Calculated properties

Calculations on the Ag impurity on the (0001) surface of hexagonal Ru (elemental ruthenium) [P6₃/mmc] ((011̄9) vicinal slab, no reconstruction, alternating A/B steps, avg. terrace width 10.5 Å, step type: B (close-packed, triangular microfacet), coverage: 1 Ag per 8.1 Å of step, adatom site: terrace hcp) with GGA-PBEsol (remark: not checked against measurements; on a coarse k-mesh) yield a relative energy ΔE with respect to the preferred terrace adatom site of 0.01 eV.
With GGA-PBEsol, we obtain for the Ag impurity on the (111) surface of cubic Ni (nickel) [Fm3̄m] (Ag adsorbed at a threefold hcp site on the terrace, one every 7.3 Å along the step direction, unreconstructed (332) vicinal with 11.3 Å wide terraces and close-packed type-B steps (triangular microfacets)) (remark: not checked against measurements; on a coarse k-mesh) a relative energy ΔE with respect to the preferred terrace adatom site of 0.01 eV.
With GGA-PBEsol, we obtain for the In impurity on the (111) surface of cubic Cu (copper) [Fm3̄m] (12.4 Å terraces separated by type-A steps on unreconstructed (557), with one In atom adsorbed in a threefold fcc terrace hollow for every 7.6 Å of step) (remark: not checked against measurements; on a coarse k-mesh) a relative energy ΔE with respect to the preferred terrace adatom site of 0.02 eV.